NaBH₃ in P-1, neutral H-site vacancy (site 3 of 3), 60-site supercell, all Δμ = 0 relative to the elemental phases by SevenNet-l3i5 (machine-learned potential) -> formation energy 1.49 eV
Zn₆S₄SeTe in Cm, neutral Se interstitial, 36-site supercell, all Δμ = 0 relative to the elemental phases by r2SCAN+SOC (remark: doubtful: it includes the strain energy of another functional's geometry) -> formation energy 2.38 eV
AuAg in P-3m1, neutral Au-on-Ag antisite, 36-atom cell, Au-rich by DFT-HSE06 (remark: doubtful: it includes the strain energy of another functional's geometry) -> formation energy -0.11 eV
Y2AgGe2 in P4/mbm, neutral N interstitial, 30-atom cell, from the pure elements by PET-OMat-S (machine-learned potential) -> formation energy -1.36 eV